KSnBi [P63mc] by r2SCAN shifted to the HSE06 gap + spin-orbit coupling → n<sub>o</sub>(589 nm) 4.20, refractive index along the c axis at 589 nm 3.02
C<sub>18</sub>H<sub>15</sub>Cl<sub>2</sub>N<sub>3</sub>O<sub>2</sub> [P-1] by r2SCAN+rVV10 shifted to the HSE06 gap → index of refraction at 589 nm along a principal axis tilted 57° from b 1.76, 589 nm refractive index for polarization 46° off the c-axis 1.82, index of refraction at 589 nm along a principal axis tilted 35° from b 1.91
CsYCrCl<sub>6</sub> [C2] by r2SCAN+U+rVV10 shifted to the HSE06 gap → 589 nm refractive index for polarization 43° off the c-axis 1.62, n<sub>b</sub>(589 nm) 1.65, n (λ = 589 nm, E at 46° to a) 1.66
glauberite (Na<sub>2</sub>Ca(SO<sub>4</sub>)<sub>2</sub>) by r2SCAN shifted to the HSE06 gap → n(589 nm) nearly ⊥ ab 1.56, n (λ = 589 nm, E at 6° to a) 1.58, n<sub>b</sub>(589 nm) 1.59; vs lab value: refractive index = 1.535 (glauberite, single crystal, at 589 nm, optically anisotropic)
Mn<sub>3</sub>TeO<sub>8</sub> [Cmc2<sub>1</sub>] by r2SCAN+U shifted to the HSE06 gap → refractive index along the a axis at 589 nm 2.39, n<sub>b</sub>(589 nm) 2.37, refractive index along the c axis at 589 nm 2.26
Cs4Ag2SbP [Amm2] by r2SCAN+rVV10 shifted to the HSE06 gap → refractive index along the a axis at 589 nm 3.39, n<sub>b</sub>(589 nm) 2.63, refractive index along the c axis at 589 nm 3.50
AgUBr<sub>6</sub> [P-31m] by r2SCAN+rVV10 shifted to the HSE06 gap → n<sub>o</sub>(589 nm) 2.20, refractive index along the c axis at 589 nm 2.51
GaSiSe<sub>3</sub> [C2/m] by r2SCAN+rVV10 shifted to the HSE06 gap → n (λ = 589 nm, E at 18° to a) 2.74, 589 nm refractive index for polarization 27° off the c-axis 2.97, n<sub>b</sub>(589 nm) 2.99
Ce<sub>3</sub>CI<sub>5</sub> [P-1] by r2SCAN+U shifted to the HSE06 gap → index of refraction at 589 nm along a principal axis tilted 19° from b 2.60, n (λ = 589 nm, E at 44° to a) 2.87, 589 nm refractive index for polarization 46° off the c-axis 3.13
Ba2CrNpS6 [C2/m] by r2SCAN shifted to the HSE06 gap → 589 nm refractive index for polarization 12° off the c-axis 2.87, n<sub>b</sub>(589 nm) 2.90, n (λ = 589 nm, E at 24° to a) 3.07
La2CuS4 [P21/c] by r2SCAN shifted to the HSE06 gap → refractive index at 589 nm normal to the bc plane 2.86, refractive index along the c axis at 589 nm 2.91, n<sub>b</sub>(589 nm) 2.92
C<sub>12</sub>H<sub>12</sub>Cu<sub>2</sub>N<sub>2</sub>O<sub>10</sub> [P-1] by r2SCAN+rVV10 shifted to the HSE06 gap → n (λ = 589 nm, E at 57° to a) 1.57, 589 nm refractive index for polarization 15° off the c-axis 2.13, n (λ = 589 nm, E at 34° to a) 2.48
Tl<sub>2</sub>SrNb<sub>2</sub>O<sub>7</sub> [C2/m] by r2SCAN+rVV10 shifted to the HSE06 gap → n (λ = 589 nm, E at 37° to a) 2.32, n<sub>b</sub>(589 nm) 2.38, 589 nm refractive index for polarization 26° off the c-axis 2.49
PtSeS [P3m1] by r2SCAN+rVV10 shifted to the HSE06 gap → n<sub>o</sub>(589 nm) 6.05, refractive index along the c axis at 589 nm 3.62
Eu<sub>2</sub>IrH<sub>5</sub> [I4mm] by r2SCAN shifted to the HSE06 gap → n<sub>o</sub>(589 nm) 2.49, refractive index along the c axis at 589 nm 2.68
C15H15F3N4O2 [P-1] by r2SCAN+rVV10 shifted to the HSE06 gap → index of refraction at 589 nm along a principal axis tilted 47° from b 1.50, n (λ = 589 nm, E at 33° to a) 1.84, 589 nm refractive index for polarization 42° off the c-axis 2.17